Computed values

crystal  system  functional  remark  result
pristine Ir(111) slab  band of the bend of CH bonded to two C, Ir and Pt (mixed with the bend of CH bonded to two C and Pt; twist of CH2 bonded to C and Ir; the 2nd highest in wavenumber of 5 such; one mode per cell) at the reacting site after the step Pt(MeCp)Me3 → C9H15Pt* + H* (Pt(MeCp)Me3 dissociates at a C-H bond of the ring's methyl), in-plane cell area of 1.0 nm²  rev-vdW-DF2  such values missed their lab check in r2SCAN+rVV10; the product may have lower forms  harmonic frequency 1197 cm-1
substitutional F on the O site in amorphous In-Ga-O (In:Ga = 3:1)  -  HISS  a learned potential made the glass; not checked against measurements  standard deviation across sites of the reaction energy ΔE for V_O (q = +2) + ½F$_2$ → filled vacancy (q = +1) at E$_F$ = E$_{CBM}$ 0.54 eV